- tetragonal Al₂Rh₂Ca(100) slab in P4/mbm, film thickness 7.4 Å: r2SCAN+rVV10 work function 4.48 eV
- CoNi2, (001) film, about 10 Å thick, with Pt for the outermost Ni: DFT (PBEsol) work function 5.40 eV
- NbIr in P4/mmm, (101) surface, 4.6 Å film: hybrid DFT (HSE06) (remark: doubtful: the cells may differ in a second way, such as a distortion that only some of them made, so their differences needn't come from the stated change) work function 4.35 eV
- hexagonal ZrHfN₂(112̄0) slab in P6̄m2, film thickness 4.7 Å: DFT (r2SCAN) work function 3.77 eV
- tetragonal NiIrSrSb₂(100) slab in P4/nmm, film thickness 13.6 Å: HISS work function 4.18 eV
- tetragonal SnLaSe(100) slab in I4/mmm, film thickness 6.3 Å: r2SCAN+SOC work function 3.92 eV
- AsP, Zn_{As} defect in a sheet, on 1 of 16 sublattice sites: DFT (r2SCAN) (remark: doubtful: a missing or small moment may come from starting with too little spin, or none) work function 5.63 eV
- Mg2YPd4Al in R-3m, (11-20) surface, 11.3 Å film: vdW-DF2 work function 4.18 eV
- TiTa6Nb2 in P-3m1, (11-20) surface, 9.2 Å film: HSEsol work function 4.97 eV
- monoclinic Ga₂Sr₂Ge(010) slab in C2/m, film thickness 8.4 Å: hybrid DFT (HSE06) work function 3.33 eV
- monoclinic Ru₃Sr₂O₈(110) slab in C2/m, film thickness 16.2 Å: DFT (PBEsol) (remark: doubtful) work function 3.71 eV
- RhGaSb in F-43m, (110) surface, 4.3 Å film: DFT (r2SCAN) work function 4.40 eV
- CmAs, slab model of the (001) surface, t ≈ 12 Å, Y replacing the outermost Cm atoms: TM work function 3.96 eV
- orthorhombic Sc₂SbSe(001) slab in Pnma, film thickness 20.2 Å: DFT (r2SCAN) work function 2.37 eV
- orthorhombic Sn₂AgSe₃(010) slab in Immm, film thickness 8.6 Å: DFT (PBEsol) work function 4.45 eV
- tetragonal Ru₅Hf₄Y(101) slab in P4/mmm, film thickness 12.7 Å: hybrid DFT (HSE06) work function 3.43 eV
- rhombohedral GaTi₂N(112̄0) slab in R3m, film thickness 8.9 Å: BEEF-vdW work function 3.49 eV
- monoclinic Ag₂BrCl₃ in Pm, isolated sheet, 1L: v2-sregTM (remark: doubtful) work function 6.92 eV
- CuAl, slab model of the (010) surface, ~8 Å thick, indexed on the ordered crystal's axes, outermost Al replaced by In: DFT (r2SCAN) work function 4.32 eV
- monoclinic CuIrSrO₅(010) slab in C2/c, film thickness 9.4 Å: DFT (PBEsol) (remark: doubtful) work function 4.76 eV
- orthorhombic Nb₂Hf₂CN₂(100) slab in Imm2, film thickness 6.6 Å: HSE03 work function 2.89 eV
- rhombohedral Al₄NiRh₂(101̄1) slab in R3̄m, film thickness 14.1 Å: HSEsol work function 4.20 eV
- tetragonal ZnRu₂Y₃(110) slab in P4/mmm, film thickness 9.6 Å: BEEF-vdW work function 3.72 eV
- HfNb3CN2 in Imm2, (100) surface, 11.0 Å film: DFT-LDA work function 3.25 eV